Calculated properties

According to r2SCAN+rVV10, the band of the bend of OH bonded to Hf and Si (one mode per cell) at the reacting site before the step O-H* + O-HfCl3* → (O)2HfCl2* + HCl (earlier: HfCl4 binds at O-H and loses Cl as HCl) on a-SiO2 surface at a coverage of 4.1 OH/nm² (1.5 nm² cell) (remark: not checked against measurements; one small patch, and a learned potential made the glass) has an IR intensity per cell with the field normal to the surface of 88 km/mol.

At the PBEsol level, the band of the twist of SiH2 bonded to two Si (mixed with the rock of SiH3 bonded to Si; one mode per cell) at the reacting site before the step Si2H5* → SiH* + SiH4(g) (at two bonded surface atoms (Si-Si2H5 and Si-H)) on otherwise H-terminated Si(110) (1.3 nm² cell) (remark: not checked against measurements) shows an IR intensity per cell with the field normal to the surface of 5.2 km/mol.